Ta₂MgC (#194) was studied in DFT-PBEsol (remark: without LO-TO splitting), where its top zone-centre optical mode equals 692 cm^-1.